DFT results

Crystal  Case  Method  Remark  Result
β-Si3N4(0001) with 6.0 NH2 and 6.0 NH per nm²  band of the O-C stretch of CH3 bonded to O (one mode per cell) at the reacting site after the step N-H* + Hf(MeCp)2Me(OMe) → N-Hf(MeCp)2(OMe)* + CH4, 1.5 nm² cell  DFT-PBEsol  not checked against measurements; the product may have lower forms; rough, from few k-points  infrared intensity (per cell, summed over both in-plane directions) 320 km/mol
H/Si(001)-(2×1)  band of the twist of BH2 bonded to Ge and Si (mixed with the Ge-B stretch of BH2 bonded to Ge and Si; the higher in wavenumber of 2 such; one mode per cell) at the reacting site after the step BH3(g) + H* → BH2* + H2(g) (at a surface Ge atom next to Si), computational cell 2.4 nm² in area  rev-vdW-DF2  not checked against measurements; the product may have lower forms  infrared intensity (per cell, field normal to the surface) 0.1 km/mol
hydroxylated α-cristobalite SiO2(101) (single silanols, 4.9 OH/nm²)  band of the antisymmetric C-H stretch of CH3 bonded to N (the higher in wavenumber of 2 such; 3 modes per cell) at the reacting site before the step O-Hf(C5H5)(NMe2)2* → O-HfH(C5H5)(NMe2)* + MeN=CH2 (earlier: HfCp(NMe2)3 binds at O-H and loses NMe2 as HNMe2), computational cell 1.6 nm² in area  DFT-PBEsol  not checked against measurements; rough, from few k-points  infrared intensity (per cell, summed over both in-plane directions) 32 km/mol
bare α-Al2O3(0001)  band of the rock of CH3 bonded to Si (mixed with the antisymmetric Si-C stretch of CH3 bonded to Si; the 2nd highest in wavenumber of 3 such; 2 modes per cell) at the reacting site after the step SiMe3(NMe2) → SiMe3* + NMe2*, 1.4 nm² cell  r²SCAN+rVV10  not checked against measurements; the product may have lower forms  infrared intensity (per cell, field normal to the surface) 0.8 km/mol
bare monoclinic HfO2(-111)  band of the rock of CH3 bonded to N (mixed with the antisymmetric N-C stretch of CH3 bonded to N; skeletal bend at Hf bonded to N and six O; the 3rd highest in wavenumber of 3 such; one mode per cell) at the reacting site after the step SiMe3(NMe2) → SiMe3* + NMe2*, 1.3 nm² cell  r²SCAN+rVV10  not checked against measurements; the product may have lower forms  infrared intensity (per cell, field normal to the surface) 1.4 km/mol